When SnF3(AsH3)⁺ formation from gas-phase SnF4(AsH3) (e⁻ + SnF4(AsH3) → SnF3(AsH3)⁺ + F + 2e⁻) is calculated with PBE0-D3(BJ)//ωB97X-D3(BJ) (remark: not checked against measurements), the E_th (thermochemical, 0 K) is 12.20 eV.
We ran ωB97M-V//ωB97X-D3(BJ) on gas-phase dissociative attachment (e + SiH2(CO) → CO + SiH2⁻) (remark: not checked against measurements) and found that its E_th (thermochemical, 0 K) is -0.03 eV.
We ran r2SCAN-D4//ωB97X-D3(BJ) on the reaction InH2(NH2)(g) + e⁻ → InH2⁺(g) + NH2(g) + 2e⁻ (remark: not checked against measurements) and found that its E_th (thermochemical, 0 K) is 9.87 eV.
We ran r2SCAN-D4//ωB97X-D3(BJ) on the gas-phase dissociative electron attachment e⁻ + Zr(SiH3)4 → Zr(SiH3)3 + SiH3⁻ (remark: not checked against measurements) and found that its E_th (thermochemical, 0 K) is 0.93 eV.